Computed values

crystal & space group & system & functional & remark & result \\
\hline
CdMgSSe & P3m1, no. 156 & +0.75% biaxial strain in the (0001) plane & revTPSS & - & theoretical direct band gap 1.831 eV \\
In4AlN3As2 & R3m & - & PBE & - & formation enthalpy 0.03 eV atom⁻¹ \\
Zr3GeO8 & Pmmm, no. 47 & - & SevenNet-l3i5 (machine-learned potential) & - & minimum optical phonon frequency ω_min at the Γ point (imaginary modes negative) -282.5 cm^-1 \\
Ba2FeNbO6 & P4/mmm, no. 123 & - & r2SCAN & not the ground state & average volume per atom 13.4 Å³ per atom \\